Calculated properties

Within r2SCAN+rVV10, adsorbed NH₃ on a bare monoclinic HfO₂ (1̄11) surface (adsorbed as the whole molecule, 0.76 per square nanometre) is found to have an adsorption energy E_ads (negative = exothermic) of -1.43 eV.